{"compound": "Pb2Pt3Se2 (1 1 0) surface", "space_group": "Cmcm", "system": "top layer Se, then Pb", "method": "r²SCAN", "outer atoms move out from slab middle (Se) [Å]": -0.09}